First-principles data

TiHf₂SeS₅ in #8
functional: rev-vdW-DF2
remark: doubtful: it includes the strain energy of another functional's geometry
energy of mixing from Hf2TiS6 and Hf2TiSe6 in the C2/m structure: 3.942 meV/atom